DFT results

Within r2SCAN, cadmium diarsenide (CdAs<sub>2</sub>) (I4<sub>1</sub>22) is found to have a volume of 25.5 Å³ per atom.

The (11-20) surface of NiCuAl2 (R3m) (4.1 Å film) was studied in MACE-MPA-0 (machine-learned potential), where its surface energy equals 1.29 J/m².

Within HSE06+D3(BJ), Hf<sub>2</sub>TaS<sub>3</sub>Te<sub>3</sub> (Cm) is found to have a calculated band gap of 0.00 eV.

Within HSE12s, the (110) surface of PtCu2Al (F-43m) (8.4 Å film) is found to have a work function of 4.82 eV.

Within PBEsol, a MgCu<sub>4</sub>P<sub>2</sub>(001) slab (P4<sub>2</sub>/mnm) (5.6 Å thick) is found to have a surface energy of 1.17 J/m².

The (0001) surface of V3N2 (R-3c) (4.7 Å film) was studied in HSE06, where its density of states within about 0.2 eV of the Fermi level equals 0.322 states/eV per atom.

A Fe atom occupying a W lattice site (FeW) in Zr<sub>2</sub>W<sub>2</sub>C<sub>3</sub> (R-3m) (1 of 8 replaced) was studied in r2SCAN, where its density of states within about 0.4 eV of the Fermi level equals 0.295 states/eV per atom, its spin polarisation near the Fermi level equals -7.98 %, its net spin moment of the cell equals 2.664 μB and its largest spin moment on one atom equals 2.609 μB.

Within PBEsol, the (110) surface of Fe2HfF8 (I-42m) (10.4 Å film) (remark: doubtful: the cell isn't fully relaxed) is found to have a largest spin moment on one atom of 3.486 μB.

A neutral Cu antisite on the Ga site (CuGa) in Mg<sub>4</sub>CuGa (C2/c) (24-atom simulation cell, with respect to the elemental phases) was studied in r2SCAN+SOC (remark: doubtful: it includes the strain energy of another functional's geometry), where its formation energy equals 0.46 eV.

Within OFR2, Ga substituting for Si in ThSi2-type YSi2 (I41/amd) (1 in 36) is found to have a density of states within about 0.4 eV of the Fermi level of 0.424 states/eV per atom.

Within r2SCAN, a neutral Ir vacancy in Ta2IrGa3 (P63/mmc) (36-atom cell) is found to have a largest shift of a host atom of 0.233 Å.

Within r2SCAN, Al substituting for Zn in Mg2ZnO3 (P-3m1) (1 in 4) is found to have a substitution energy of -0.38 eV.

Ta substituting for Nb (site 1 of 2) in Nb4B2SnAs (P-6m2) (1 in 16) was studied in PBEsol+DMFT, where its largest lasting moment of a d shell in the paramagnet equals 0.076 μB and its largest instantaneous moment of a d shell equals 1.707 μB.

Sc3CoZn2 (P4/mmm) was studied in SevenNet-0 (machine-learned potential), where its formation energy equals -0.41 eV per atom.

Within vdW-DF3-opt1, Y<sub>10</sub>CdAg (I4/mmm) is found to have a formation energy of -0.10 eV per atom.

A neutral As antisite on the Ga site (AsGa) (site 2 of 4) in In<sub>2</sub>Ga<sub>4</sub>As<sub>5</sub>Sb (Pm) (24-atom simulation cell, with respect to the elemental phases) was studied in r2SCAN+D3(BJ), where its formation energy equals 2.13 eV.

Within r2SCAN, the (0001) surface of Pt2AuAg3 (P-3m1) (21.2 Å film) is found to have a work function of 4.84 eV.

Within HSE06, the (010) surface of Zn2SnAs3 (Cc) (18.3 Å film) is found to have a work function of 5.60 eV.

Within r2SCAN, a Cs<sub>2</sub>TiF<sub>4</sub>Cl<sub>2</sub>(010) slab (C2/m) (13.7 Å thick) is found to have an electron affinity of 3.82 eV.

Within PET-OMat-S (machine-learned potential), a neutral Ni vacancy (8-fold site) in Pt2Ni3Al5 (P4/mmm) (40-atom cell, from the pure elements) is found to have a formation energy of 1.03 eV.

A (001)-oriented film of Mo<sub>2</sub>Pd<sub>3</sub> (thickness ≈ 10 Å, indexed as {100} in the underlying cubic cell, Ni substituted for the outermost Pd) was studied in PBEsol, where its mean distance to the nearest neighbour equals 2.557 Å, its height between the outermost atoms equals 7.346 Å and its distance from a replaced site to the nearest atom of the rest of the film equals 2.517 Å.

Within HISS, a PdNi<sub>4</sub>(110) slab (I4/mmm) (9.0 Å thick) (remark: doubtful: it includes the strain energy of another functional's geometry) is found to have a surface energy of -0.17 J/m².

Ge<sub>2</sub>SnTe<sub>4</sub> (C2/m) was studied in MS1, where its density of states within about 0.2 eV of the Fermi level equals 0.400 states/eV per atom.

An Er atom occupying a Cd lattice site (ErCd) in rock salt cadmium selenide (1 of 16 replaced) was studied in r2SCAN (remark: doubtful), where its density of states within about 0.4 eV of the Fermi level equals 0.168 states/eV per atom and its spin polarisation near the Fermi level equals -77.55 %.

The (001) surface of Fe2Ge (I4/mmm) (11.6 Å film) was studied in r2SCAN+rVV10, where its work function equals 3.85 eV.

Cd<sub>2</sub>OS (I-42d) was studied in MACE-MPA-0 (machine-learned potential), where its volume equals 21.0 Å³ per atom.

ordered AlP<sub>0.5</sub>As<sub>0.5</sub> (I-42d) was studied in r2SCAN+D3(BJ)-ATM, where its hole mass (harmonic mean over directions) equals 0.317 m_e.

Co<sub>4</sub>Ni (I4/m) was studied in r2SCAN+rVV10, where its density of states within about 0.4 eV of the Fermi level equals 0.883 states/eV per atom, its spin polarisation near the Fermi level equals -71.16 % and its largest spin moment on one atom equals 1.934 μB.

a M-fergusonite lutetium niobate(110) slab (4.7 Å thick) was studied in HSE06, where its ionization energy equals 7.46 eV.

Within r2SCAN, Nb substituting for Cu in Cu3N (Pm-3m) (1 in 24) (remark: doubtful) is found to have a substitution energy of 1.14 eV.

A neutral Rb interstitial in RbSnCl2I (P-1) (30-atom cell) was studied in PBEsol, where its net spin moment of the cell equals 1 μB and its largest spin moment on one atom equals 0.138 μB.

Within r2SCAN+D4, a Sb atom occupying a Te lattice site (SbTe) (site 4 of 6) in Cd<sub>6</sub>HgSeTe<sub>6</sub> (R3m) (1 of 18 replaced) is found to have a substitution energy of 1.21 eV.